First-principles data

Compound & Space group & System & Theory & Remark & Formation enthalpy [eV] \\
\hline
CdSnGeO$_{5}$ & #15 & neutral vacant tin site, supercell size: 32 atoms, reference: pure elements & HSE06 & doubtful: it includes the strain energy of another functional's geometry & 12.40 \\